Calculated properties

the SiH₂CH₃* fragmentation step giving CH₃* + SiH₂* on a NiSi(111) slab with an Ni/Si mixed termination was studied in r²SCAN+rVV10//rev-vdW-DF2 (remark: the same calculation in rev-vdW-DF2 missed its lab check), where its reaction barrier measured from the adsorbed reactant equals 0.82 eV.
the elementary step AlCl₃* + * → AlCl₂* + Cl* on Al₃Ta(110) with Al termination was studied in optB88-vdW//rev-vdW-DF2 (remark: the same calculation in rev-vdW-DF2 missed its lab check), where its reaction barrier measured from the adsorbed reactant equals 0.54 eV and its transition-state level on the energy profile, with the gas-phase reactant as zero equals -1.77 eV.
Within r²SCAN+rVV10//rev-vdW-DF2, CH₃CHCH₂(ads) → CH₃CCH₂(ads) + H(ads) on TiN(100) with mixed N/Ti termination (remark: the same calculation in rev-vdW-DF2 missed its lab check) is found to have a reaction barrier measured from the adsorbed reactant of 1.49 eV and a transition-state level on the energy profile, with the gas-phase reactant as zero of 0.84 eV.
the splitting of an adsorbed H₂ molecule into 2 H adatoms on H-precovered Rh(211), initial H coverage 15.0 nm⁻² (A = 1.07 nm²) was studied in rev-vdW-DF2 (remark: this method missed its lab check on clean surfaces' barriers; a pose with a barely broken bond is lower; an adsorbed state may be short-lived; only a state on top of the layer, and a chemisorbed one may have been missed; it may split as it lands; getting through the layer probably has a higher barrier; the top lies below the separated reactants or products), where its reaction barrier measured from the adsorbed reactant equals -0.05 eV.
the decomposition of the NH adsorbate to H and N adatoms on copper (111) was studied in r²SCAN+rVV10//rev-vdW-DF2 (remark: the same calculation in rev-vdW-DF2 missed its lab check), where its reaction barrier measured from the adsorbed reactant equals 2.16 eV.
Within r²SCAN+rVV10//rev-vdW-DF2, the reaction N2* → 2 N* on Mo/N-terminated β-Mo2N(001) (remark: the same calculation in rev-vdW-DF2 missed its lab check; the barrier may be too low, as DFT didn't follow the whole path) is found to have a reaction barrier measured from the adsorbed reactant of 1.47 eV and a transition-state level on the energy profile, with the gas-phase reactant as zero of -0.05 eV.
the reaction Al(acac)I* → Al(acac)* + I* on Al-terminated θ-CuAl2(001) (acac: acetylacetonate) was studied in optB88-vdW//rev-vdW-DF2 (remark: the same calculation in rev-vdW-DF2 missed its lab check; the surface itself rearranges), where its reaction barrier measured from the adsorbed reactant equals 0.73 eV.
Within RPBE//rev-vdW-DF2, the reaction Al(CH3)3Cl* → Al(CH3)2Cl* + CH3* on Al-terminated γ-TiAl(110) is found to have a reaction barrier measured from the adsorbed reactant of 0.47 eV.